First-principles data

1. a-Si$_{3}$N$_{4}$ terminated by F (4.3 nm⁻²) and NH (4.3 nm⁻²), surface Si atom (bonded to 4 N, and to O of the adsorbate; 1.6 Å below the adsorbate-free surface's top heavy atom) beside intact adsorbed EtOH, surface concentration Γ = 0.86 nm⁻²: r2SCAN+rVV10 (remark: one small patch, and a learned potential made the glass; the surface is metastable, as it has a lower form) shortest Si–N bond length 1.73 Å, length of the longest silicon–nitrogen bond 1.85 Å, Si–O(ads) bond length 1.99 Å